tetragonal Zn3S2Te (space group I-4m2, tetragonal) | r2SCAN meta-GGA | mean lattice thermal conductivity at 300 K: 12.38 W/(m K) | lattice thermal conductivity across the c axis at 300 K: 14.18 W/(m K) | mean lattice thermal conductivity at 300 K with a single isotope of each element: 13.03 W/(m K)